| compound | symmetry | case | functional | remark | result |
|---|---|---|---|---|---|
| HfAl2BaO6 | R32, No. 155 | under an applied pressure of 3 GPa | GGA-PBEsol | - | hole effective mass (harmonic mean over directions) 1.055 m₀ |
| AlInPAs | Pmm2, No. 25 | - | PBE0@PBE | - | calculated minimum direct band gap 2.189 eV |
| AlGaIn2N4 | Cm, No. 8 | under biaxial strain of -1% in the (001) plane | HSE06@PBE | - | calculated bandgap 1.74 eV |
| Hf2NS | P4/mmm, No. 123 | - | MS2 | - | N(E) within ~0.2 eV of E_F 0.480 states/eV per atom; Fermi velocity averaged over the Fermi surface 8.481 10⁵ m/s |
| hexagonal diamond Sn | P63/mmc | - | PET-OMAD-S (machine-learned potential) | - | frequency of the lowest Γ-point optical mode (negative values denote imaginary frequencies) 27.12 cm⁻¹ |
| Ni2FeMnP2 | Pmn21, No. 31 | ε_[100] = +2%, uniaxial | GGA-PBEsol | - | N(E) within ~0.4 eV of E_F 0.713 states/eV per atom; spin polarisation of the electronic states near the Fermi level -46.52 %; largest single-site spin moment (m_max) 1.973 Bohr magnetons |
| BiSb | P63/mmc, No. 194 | - | PET-OMat-S (machine-learned potential) | - | heat of formation 0.11 eV per atom |
| SnCa2PBr3 | P4/mmm, No. 123 | - | rev-vdW-DF2 | doubtful: the k-mesh, or the interpolation on it, may be too coarse | N(E) within ~0.2 eV of E_F 0.109 states/eV per atom |
| BiLiRb2Cl6 | P4/mmm, No. 123 | - | HSE06@PBE | - | calculated minimum direct band gap 2.185 eV |
| MgCsI3 | P63/mmc, No. 194 | - | r²SCAN | - | volumetric mass density 4.255 g cm⁻³; mean distance to the closest neighbouring atom 3.170 Å; unit cell dimension a 8.298 Å; c lattice constant 7.039 Å; average Mg-site bond length (6 nearest neighbors) 2.925 Å |
| ZnLiN | F-43m, No. 216 | - | GGA-PBE | - | incompressibility 114 GPa |
| Ta2ScLaO8 | P2, No. 3 | - | rSCAN | doubtful | hole effective mass (harmonic mean over directions) 5.047 m₀ |